With r2SCAN meta-GGA, we obtain for TiAs (P-6m2) (-3% biaxial strain in the (0001) plane) (remark: without LO-TO splitting) a highest Γ-point phonon frequency of 274 cm^-1.